DFT results

Sn at the Σ5 (210)[001] symmetric tilt grain boundary in fcc Ir, 1.21 solute atoms per nm²
functional: RPBE
remark: the same calculation in r2SCAN missed its lab check
most negative segregation energy among the sites, from the most stable site in bulk Ir (negative = attractive): -1.03 eV